DFT results

Compound & Symmetry & Case & Functional & Remark & m$_e$* [mₑ] \\
\hline
Mg2Hg4TeSe5 & Cm & - & r2SCAN & - & 0.06 \\
rhombohedral ordered In$_{0.75}$Ga$_{0.25}$Se & R3m & - & HSE06+D3(BJ) & - & 0.12 \\
orthorhombic Rb$_3$Cu$_2$I$_5$ & Immm & - & r2SCAN+rVV10 & - & 0.39 \\
vacancy-ordered double perovskite Rb2TeBr6 & Fm-3m & on the lattice of Cs2TeBr6 & PBEsol+D3(BJ) & - & 0.30 \\
rhombohedral MgAl$_2$Te$_4$ & R$\bar{3}$m & - & TASK & - & 0.34 \\
CaAu2GeS4 & I222 & - & LDA & doubtful: it relaxed to a cell whose proportions differ from the given one's by over 8% & 0.26 \\
orthorhombic BeHg$_2$Se$_3$ & Cmc2$_1$ & - & r2SCAN & - & 0.08 \\
Cs$_2$AgBiBr$_6$ double perovskite & - & at 4 GPa & r2SCAN & - & 0.29 \\
cubic ordered KTa$_{0.75}$Nb$_{0.25}$O$_3$ & Im$\bar{3}$m & - & r2SCAN+D3(BJ) & - & 0.42 \\
cubic Sr$_3$PBr$_3$ & Pm$\bar{3}$m & - & PBEsol & - & 0.38 \\
Na2SrPbCl6 & R3 & - & LDA & - & 1.18 \\
orthorhombic Na$_2$SnBr$_4$ & Cmmm & - & rev-vdW-DF2 & - & 0.53 \\
trigonal Rb$_2$YScS$_4$ & P$\bar{3}$m1 & - & MS-PBEl & - & 0.89 \\
rhombohedral SnGeBi$_2$Te$_5$ & R3m & - & rev-vdW-DF2 & doubtful: the gap is so narrow that the bands may be inverted & 0.19 \\
In3Al2GaP5Bi & Cm & - & HSE06 & - & 0.12 \\
tetragonal VSbO$_5$ & P4/nmm & - & rVV10 & doubtful: it relaxed to a cell whose proportions differ from the given one's by over 8% & 1.29 \\
tetragonal Cs$_2$HfCl$_4$Br$_2$ & I4/mmm & - & r2SCAN & doubtful & 1.83 \\
orthorhombic HHgOF & Pnma & - & vdW-DF-cx & - & 0.45 \\
tetragonal Ag$_2$GaBSe$_4$ & I$\bar{4}$ & - & r2SCAN+D3(BJ) & - & 0.13 \\
monoclinic RbCdIrI$_4$Cl$_2$ & C2 & - & r2SCAN & - & 1.65 \\
Be2Cd2S3Se & P3m1 & - & TASK & - & 0.27 \\
trigonal Cs$_6$OS$_2$ & P$\bar{3}$m1 & - & r2SCAN & - & 0.44 \\
rhombohedral ScMg$_3$AlO$_6$ & R3m & - & LDA & - & 0.44 \\
tetragonal ordered Cs$_{0.5}$K$_{0.5}$LiSe & P4mm & - & HSE06 & - & 0.30 \\
tetragonal Ca$_2$Ag$_2$SeTeF$_2$ & P4mm & - & TASK & - & 0.40 \\
orthorhombic B$_4$NP$_2$As & Pmm2 & - & r2SCAN+rVV10+SOC & - & 0.32 \\
TiSnS4 & P2221 & - & r2SCAN & doubtful & 0.88 \\
Rb2Ag2ThS4 & C2/m & - & r2SCAN+D4 & - & 0.63 \\
rhombohedral ZnHfO$_3$ & R3c & - & HSE06 & - & 0.40 \\
AlB2PAs2 & Imm2 & - & LDA & - & 0.35 \\
tetragonal HfThI$_8$ & I$\bar{4}$m2 & - & EV93 & - & 1.18 \\
monoclinic ordered Ga$_{0.25}$Al$_{0.75}$P$_{0.25}$Sb$_{0.75}$ & Cm & - & HSE06 & - & 0.13 \\